Simulation summary

Calculations on monoclinic LiGeTaO5 [No. 14] (T/K = 600) with DFT-r2SCAN yield a lattice thermal conductivity within one 100 nm grain (a) of 3.3 W/(m K), a lattice thermal conductivity within one 100 nm grain (b) of 1.9 W/(m K) and a lattice thermal conductivity within one 100 nm grain (c) of 3.2 W/(m K).